First-principles data

[r²SCAN] La2MgZn4Ga3(001) [No. 115], Zn-terminated, with MgGa beneath: work function φ = 4.0 eV
[r²SCAN] SrCo2Ge2 [I4/mmm], (101) surface, ending in Ge over Co: work function φ = 4.3 eV
[r²SCAN] marcasite-type CrSb2(010), terminated by a half-occupied layer of Cr, with Sb beneath: work function φ = 4.4 eV
[r²SCAN] Pt5ZnP(101) [No. 123], terminated by a half-occupied layer of Pt, with Pt and Pt beneath: work function φ = 5.0 eV
[r²SCAN] TcP3(011) [No. 62], P-terminated, with TcP2 beneath: work function φ = 5.0 eV
[r²SCAN] Zr3Zn [Pm-3n], (110) surface, ending in half a plane of Zn over Zr: work function φ = 3.9 eV
[r²SCAN] Ti2VAl3(001) [No. 65], Ti2V-terminated, with 3 Al beneath: work function φ = 4.3 eV
[r²SCAN] HfNiGe(001) [No. 62], Ni-terminated, with Ge beneath: work function φ = 4.5 eV
[r²SCAN] Zr2TiAl(100) [No. 225], TiAl-terminated, with 2 Zr beneath: work function φ = 3.4 eV
[r²SCAN] Pd5InP [P4/mmm], (100) surface, ending in half a plane of Pd2In over Pd3P: work function φ = 4.4 eV
[r²SCAN] hcp Au [P63/mmc], (10-10) surface, ending in Au over Au: work function φ = 5.2 eV; vs measured: Au (Fm-3m): work function = 5.28 eV (contact potential difference)
[r²SCAN] DyCuPb(0001) [No. 186], terminated by a half-occupied layer of Dy, with Pb beneath: work function φ = 2.8 eV
[r²SCAN] δ-MoN [P63mc], (0001) surface, ending in 3 N over 4 Mo: work function φ = 6.2 eV; vs measured: MoN (phase not stated): work function = 5.33 eV (capacitor top electrode material)
[r²SCAN] Ti4N(201) [No. 65], Ti-terminated, with Ti2N beneath: work function φ = 4.2 eV
[r²SCAN] TiRhPtIn(001) [No. 119], RhPt-terminated, with TiIn beneath: work function φ = 4.6 eV
[r2SCAN+rVV10] HgSbAs(10-17) [No. 160], Hg-terminated, with Sb beneath: work function φ = 4.8 eV
[r²SCAN] Zr3Au2Al [Fd-3m], (111) surface, ending in 3 Al over Au: work function φ = 4.2 eV
[r²SCAN] Ca5AuZn2(110) [No. 140], terminated by a half-occupied layer of Ca2Au2, with 2 Ca beneath: work function φ = 2.7 eV
[r²SCAN] Y2Sc4Al3C3(110) [No. 15], Sc-terminated, with ScC beneath: work function φ = 3.0 eV
[r2SCAN+rVV10] BaMnSb2 [I4/mmm], (101) surface, ending in Sb over Mn: work function φ = 3.4 eV
[r2SCAN+rVV10] Cu2GeTe3(101) [No. 44], terminated by 2 Te, with Te beneath: work function φ = 5.5 eV
[r²SCAN] NiAs-type CuSn(0001), Cu-terminated, with Sn beneath: work function φ = 4.1 eV
[r²SCAN] AlB2-type ScB2(0001), terminated by a half-occupied layer of Sc, with 2 B beneath: work function φ = 3.3 eV; vs measured: ScB2 (P6/mmm): work function = 2.9 eV (298 K)
[r²SCAN] Li7Sn2 [Cmmm], (110) surface, ending in Li over Li and Sn: work function φ = 3.0 eV
[r²SCAN] Heusler Co2NbAl [Fm-3m], (100) surface, ending in 2 Co over NbAl: work function φ = 4.2 eV
[r²SCAN] TbCoC2 [Amm2], (011) surface, ending in Tb over C: work function φ = 2.1 eV
[r²SCAN] CaRu2Al10(111) [No. 63], terminated by a half-occupied layer of Ru, with Al beneath: work function φ = 4.0 eV
[r²SCAN] Y3ScAl4(100) [No. 123], Y3Sc-terminated, with 4 Al beneath: work function φ = 3.4 eV
[r²SCAN] ZrRh3B(100) [No. 221], terminated by a half-occupied layer of ZrRh, with Rh2B beneath: work function φ = 3.7 eV
[r²SCAN] ScFe6Ge6 [P6/mmm], (0001) surface, ending in 2 Ge over Ge: work function φ = 5.0 eV
[r²SCAN] Zr2PdSb3(100) [No. 115], ZrPdSb-terminated, with ZrSb2 beneath: work function φ = 4.3 eV
[r2SCAN+rVV10] Y5Fe2Te2(001) [No. 63], Te-terminated, with Y beneath: work function φ = 3.8 eV